DFT results

Q: What does r2SCAN+rVV10 give for a vacuum-separated Hf0.5Zr0.5O2 (101) slab containing 8 cation planes and constructed from the non-centrosymmetric orthorhombic structure (space group Pca2_1) (P ∥ c, alt. Hf/Zr planes, O swapped for NH on both sides, 3 per side per 37 Å²) (remark: not checked against measurements; it may have no barrier to the lower form; sensitive to the arrangement of H; only metastable; the k-mesh can miss a band edge)?
A: The ionization energy I at the face with positive polarization charge is 3.69 eV and the computed band gap Eg (counting any surface states) is 2.53 eV.

Task: estimate the one-shot HSE06 on r2SCAN+rVV10 orbitals and geometries result for a free-standing rhombohedral (R3) HfO2(111) slab with 5 cation layers (indexed on a 5.1 × 5.1 × 5.1 Å cell, with 2 × (O replaced by NH) on each face per 44 Å² cell, faces named by its polarization as cut) (remark: not checked against measurements; the film left that phase as it relaxed, and what it became depends on the search; sensitive to the arrangement of H; the k-mesh can miss a band edge).
Answer: ionization energy I at the face with positive polarization charge 6.15 eV, ionization potential of the negatively polarized surface 6.15 eV, EA of the positively polarized surface 1.07 eV, electron affinity χ of the negatively poled surface 1.08 eV and computed band gap Eg (counting any surface states) 5.07 eV